DFT results

We ran transition-state theory on r2SCAN+rVV10 on the reaction Si-Si + HF → Si-F + H-Si of one molecule with one Si-Si bond in hydrogenated amorphous silicon, with 10% H (modelled as H12Si108) (at one 2.43 Å bond picked for a low product, with the attacked Si bonded to 4 Si, and the leaving Si to 4 Si at angles of 62°, 91° and 119° to the bond) (remark: not checked against measurements; a learned potential made the glass; other bonds change too; some cells of the glass have a lower form; the highest of 2 saddles; no tunnelling or back reaction) and found that its common logarithm of the rate per bond in s⁻¹ at sorption equilibrium with 1 bar of gas at 400 °C is 4.8 and its common logarithm of the rate per bond in s⁻¹ at sorption equilibrium with 1 bar of gas at 900 °C is 5.4.

We ran transition-state theory on r2SCAN+rVV10 on the reaction Si-O + NH3 → Si-NH2 + H-O of one molecule with one Si-O bond in amorphous-phase Al2SiO5 (at one 1.57 Å bond chosen for a low-energy saddle point, where the Si under attack has 4 O neighbours and the leaving O has 1 Si and 1 Al, its other bond lying at 147° to this one) (remark: not checked against measurements; a learned potential made the glass; other bonds change too; may be several orders of magnitude too high; the search is unsure in glasses with a metal; the attacked bond doesn't fully break; no tunnelling or back reaction) and found that its common logarithm of the rate per bond in s⁻¹ at sorption equilibrium with 1 bar of gas at 25 °C is -10.9.

We ran transition-state theory on r2SCAN+rVV10 on the reaction Si-O + H2O → Si-OH + H-O of one molecule with one Si-O bond in amorphous-phase MgSiO3 (at one 1.71 Å bond selected for low product energy, attacked Si coordinated by 4 O, leaving O by 2 Si and 1 Mg, its other bonds at 112° and 112° to the breaking bond) (remark: not checked against measurements; a learned potential made the glass; other bonds change too; the search is unsure in glasses with a metal; counted from a lower form of the glass; no tunnelling or back reaction) and found that its common logarithm of the rate per bond in s⁻¹ at sorption equilibrium with 1 bar of gas at 400 °C is -10.1 and its common logarithm of the rate per bond in s⁻¹ at sorption equilibrium with 1 bar of gas at 900 °C is -3.7.

We ran transition-state theory on r2SCAN+rVV10 on the reaction Zr-O + H2 → Zr-H + H-O of one molecule with one Zr-O bond in amorphous-phase ZrO2 (representative scissile bond of 2.02 Å, attacked Zr center 7-fold coordinated by O, departing O 3-fold by Zr, angled 107° and 145° from that bond) (remark: not checked against measurements; a learned potential made the glass; other bonds change too; the search is unsure in glasses with a metal; the attacked bond doesn't fully break; no tunnelling or back reaction) and found that its common logarithm of the rate per bond in s⁻¹ at sorption equilibrium with 1 bar of gas at 400 °C is -11.4 and its common logarithm of the rate per bond in s⁻¹ at sorption equilibrium with 1 bar of gas at 900 °C is -3.8.

When the reaction Al-O + H2O → Al-OH + H-O of one molecule with one Al-O bond in amorphous-phase Al3O3N (one typical site, r(Al–O) = 1.79 Å, CN of attacked Al = 2 O + 2 N, CN of leaving O = 3 Al, θ(Al–O–Al) = 89°, 131° from the reacting bond) is calculated with transition-state theory on r2SCAN+rVV10 (remark: not checked against measurements; a learned potential made the glass; other bonds change too; may be several orders of magnitude too high; the search is unsure in glasses with a metal; rough, as the saddle's unstable mode wasn't resolved; the attacked bond doesn't fully break; no tunnelling or back reaction), the common logarithm of the rate per bond in s⁻¹ at sorption equilibrium with 1 bar of gas at 25 °C is -25.9.

When the reaction Si-O + NH3 → Si-NH2 + H-O of one molecule with one Si-O bond in amorphous Si2N2O (at one 1.64 Å bond picked as typical, with the attacked Si bonded to 1 O and 3 N, and the leaving O to 2 Si at an angle of 114° to the bond) is calculated with transition-state theory on r2SCAN+rVV10 (remark: not checked against measurements; a learned potential made the glass; other bonds change too; may be several orders of magnitude too high; the attacked bond doesn't fully break; no tunnelling or back reaction), the common logarithm of the rate per bond in s⁻¹ at sorption equilibrium with 1 bar of gas at 25 °C is -43.6.

We ran transition-state theory on r2SCAN+rVV10 on the reaction Si-O + NH3 → Si-NH2 + H-O of one molecule with one Si-O bond in borophosphosilicate glass with three B and two P to 14 Si (modelled as Si28B6P4O75) (at one 1.64 Å bond picked as typical, with the attacked Si bonded to 4 O, and the leaving O to 2 Si at an angle of 128° to the bond) (remark: not checked against measurements; the glass is a bond-switching model; other bonds change too; rough, as the saddle's unstable mode wasn't resolved; no tunnelling or back reaction) and found that its common logarithm of the rate per bond in s⁻¹ at sorption equilibrium with 1 bar of gas at 400 °C is -8.2 and its common logarithm of the rate per bond in s⁻¹ at sorption equilibrium with 1 bar of gas at 900 °C is -2.6.

We ran transition-state theory on r2SCAN+rVV10 on the reaction Si-O + H2O → Si-OH + H-O of one molecule with one Si-O bond in amorphous-phase Y2Si2O7 (at one 1.57 Å bond chosen for a low-energy saddle point, where the Si under attack has 4 O neighbours and the leaving O has 1 Si and 1 Y, its other bond lying at 139° to this one) (remark: not checked against measurements; a learned potential made the glass; other bonds change too; the search is unsure in glasses with a metal; the highest of 2 saddles; rough, as the saddle's unstable mode wasn't resolved; the attacked bond doesn't fully break; includes a lasting rearrangement of the glass; a higher saddle may lie on the way; no tunnelling or back reaction) and found that its common logarithm of the rate per bond in s⁻¹ at sorption equilibrium with 1 bar of gas at 400 °C is 4.2 and its common logarithm of the rate per bond in s⁻¹ at sorption equilibrium with 1 bar of gas at 900 °C is 4.5.

When the reaction Si-N + HBr → Si-Br + H-N of one molecule with one Si-N bond in hydrogenated amorphous silicon carbonitride (a-SiCN:H, 39 at.% H, Si36N22C28H54 cell) (for cleavage of one 1.76 Å bond selected for low transition-state energy, the Si under attack bound to 1 H, 1 N and 2 C, the leaving N to 3 Si at 112° and 128° from the bond) is calculated with transition-state theory on r2SCAN+rVV10 (remark: not checked against measurements; the glass is a bond-switching model; rough, as the saddle's unstable mode wasn't resolved; a higher saddle may lie on the way; no tunnelling or back reaction), the common logarithm of the rate per bond in s⁻¹ at sorption equilibrium with 1 bar of gas at 400 °C is 2.3 and the common logarithm of the rate per bond in s⁻¹ at sorption equilibrium with 1 bar of gas at 900 °C is 3.5.

When the reaction Mg-O + H2O → Mg-OH + H-O of one molecule with one Mg-O bond in amorphous-phase MgAl2O4 (at one 2.14 Å bond picked for a low product, with the attacked Mg bonded to 5 O, and the leaving O to 2 Al and 2 Mg at angles of 106°, 116° and 130° to the bond) is calculated with transition-state theory on r2SCAN+rVV10 (remark: not checked against measurements; a learned potential made the glass; other bonds change too; may be several orders of magnitude too high; the search is unsure in glasses with a metal; includes a lasting rearrangement of the glass; no tunnelling or back reaction), the common logarithm of the rate per bond in s⁻¹ at sorption equilibrium with 1 bar of gas at 25 °C is 2.6.

We ran transition-state theory on r2SCAN+rVV10 on the reaction Si-O + H2O → Si-OH + H-O of one molecule with one Si-O bond in amorphous La2Si2O7 (at one 1.59 Å bond picked for a low transition state, with the attacked Si bonded to 4 O, and the leaving O to 1 Si and 2 La at angles of 105° and 141° to the bond) (remark: not checked against measurements; a learned potential made the glass; other bonds change too; the search is unsure in glasses with a metal; rough, as the saddle's unstable mode wasn't resolved; the attacked bond doesn't fully break; a higher saddle may lie on the way; no tunnelling or back reaction) and found that its common logarithm of the rate per bond in s⁻¹ at sorption equilibrium with 1 bar of gas at 400 °C is 3.6 and its common logarithm of the rate per bond in s⁻¹ at sorption equilibrium with 1 bar of gas at 900 °C is 4.1.

When the reaction Si-N + NH3 → Si-NH2 + H-N of one molecule with one Si-N bond in Si52N56H16 supercell representing Si-rich amorphous SiN:H with 13 at% H (single representative site, d(Si–N) = 1.71 Å, attacked Si coordination: 1 H + 3 N, leaving N coordination: 3 Si, ∠Si–N–Si = 115° and 118° to the breaking bond) is calculated with transition-state theory on r2SCAN+rVV10 (remark: not checked against measurements; the glass is a bond-switching model; other bonds change too; may be several orders of magnitude too high; the attacked bond doesn't fully break; includes a lasting rearrangement of the glass; no tunnelling or back reaction), the common logarithm of the rate per bond in s⁻¹ at sorption equilibrium with 1 bar of gas at 25 °C is -47.1.

When the reaction Zr-O + H2O → Zr-OH + H-O of one molecule with one Zr-O bond in amorphous ZrSiO4 (at one 1.99 Å bond picked as typical, with the attacked Zr bonded to 8 O, and the leaving O to 1 Si and 1 Zr at an angle of 160° to the bond) is calculated with transition-state theory on r2SCAN+rVV10 (remark: not checked against measurements; a learned potential made the glass; other bonds change too; may be several orders of magnitude too high; the search is unsure in glasses with a metal; rough, as the saddle's unstable mode wasn't resolved; the attacked bond doesn't fully break; a higher saddle may lie on the way; no tunnelling or back reaction), the common logarithm of the rate per bond in s⁻¹ at sorption equilibrium with 1 bar of gas at 25 °C is -29.7.

We ran transition-state theory on r2SCAN+rVV10 on the reaction Si-O + H2O → Si-OH + H-O of one molecule with one Si-O bond in amorphous-phase Zn2SiO4 (one representative site: d(Si–O) = 1.62 Å, attacked Si neighbors 4 O, leaving O neighbors 1 Si + 2 Zn, ∠Si–O–X = 120°, 141° from this bond) (remark: not checked against measurements; a learned potential made the glass; other bonds change too; may be several orders of magnitude too high; the search is unsure in glasses with a metal; the highest of 2 saddles; rough, as the saddle's unstable mode wasn't resolved; the attacked bond doesn't fully break; no tunnelling or back reaction) and found that its common logarithm of the rate per bond in s⁻¹ at sorption equilibrium with 1 bar of gas at 25 °C is -7.0.

When the reaction Al-N + NH3 → Al-NH2 + H-N of one molecule with one Al-N bond in amorphous-phase AlN (at one representative 1.84 Å Al–N bond, attacked Al coordinated by 4 N, leaving N by 4 Al at 85°, 126° and 129° to that bond) is calculated with transition-state theory on r2SCAN+rVV10 (remark: not checked against measurements; a learned potential made the glass; other bonds change too; the search is unsure in glasses with a metal; the attacked bond doesn't fully break; includes a lasting rearrangement of the glass; no tunnelling or back reaction), the common logarithm of the rate per bond in s⁻¹ at sorption equilibrium with 1 bar of gas at 400 °C is -17.9 and the common logarithm of the rate per bond in s⁻¹ at sorption equilibrium with 1 bar of gas at 900 °C is -8.3.

When the reaction Al-O + NH3 → Al-NH2 + H-O of one molecule with one Al-O bond in amorphous Al2O3 (at one 1.82 Å bond picked as typical, with the attacked Al bonded to 5 O, and the leaving O to 3 Al at angles of 118° and 132° to the bond) is calculated with transition-state theory on r2SCAN+rVV10 (remark: not checked against measurements; a learned potential made the glass; other bonds change too; may be several orders of magnitude too high; the search is unsure in glasses with a metal; the attacked bond doesn't fully break; no tunnelling or back reaction), the common logarithm of the rate per bond in s⁻¹ at sorption equilibrium with 1 bar of gas at 25 °C is -38.3.